Simulation summary

crystal	symmetry	system	functional	E_f [eV]
MAX-phase Zr2InN	-	neutral missing zirconium atom (v_Zr), Zr-rich limit	r²SCAN	2.86
Sr2YNbO6	P21/c	neutral Nb vacancy, Nb-rich	r²SCAN	16.83